Crystal & Symmetry & System & Theory & Remark & Lattice thermal conductivity (LTC) at T = 200 K [W/(m K)] & Lattice thermal conductivity (LTC) at T = 400 K [W/(m K)] & Lattice thermal conductivity (LTC) at T = 600 K [W/(m K)] \\
\hline
3C-carborundum & - & potassium replacing carbon (K_C), charge +3, no free-carrier scattering, 1e20 defects/cm³ & HSE06 (partly with r2SCAN force constants) + T-matrix and Boltzmann transport & the same calculation in r2SCAN missed its lab check on dopants that give free carriers; the defect's scattering is probably a little low; may not be converged in the phonon mesh; from a small supercell, whose images affect the defect strongly & 274 & 170 & 126 \\
wurtzite AlN & P63mc & H on N's site, neutral, H relaxed off the site, like an interstitial beside a vacancy, 1e20 defects/cm³, averaged over directions & HSE06 (partly with r2SCAN force constants) + T-matrix and Boltzmann transport & the same calculation in r2SCAN missed its lab check & 187 & 106 & 77.1 \\
corundum (aluminium oxide) & - & germanium replacing aluminum (Ge_Al), charge -1, no free-carrier scattering, 1e20 defects/cm³, averaged over directions & r2SCAN + T-matrix and Boltzmann transport & this method missed its lab check on dopants that give free carriers; the defect's scattering is probably a little low & 46.3 & 21.3 & 14.6 \\
cubic diamond (carbon) & - & substitutional oxygen dopant (O_C), charge +2, no free-carrier scattering, 1e20 defects/cm³ & PBEsol (partly with r2SCAN force constants) + T-matrix and Boltzmann transport & the same calculation in r2SCAN missed its lab check on dopants that give free carriers; from a small supercell, whose images affect the defect strongly & 1390 & 657 & 533 \\
beta-Si3N4 & P63/m & P on N's site, 6h N site, neutral, P relaxed off the site, 1e20 defects/cm³, averaged over directions & PBEsol (partly with r2SCAN force constants) + T-matrix and Boltzmann transport & the same calculation in r2SCAN missed its lab check; may not be converged in the phonon mesh; this method makes the pure crystal's conductivity far too high & 121 & 65.4 & 45.7 \\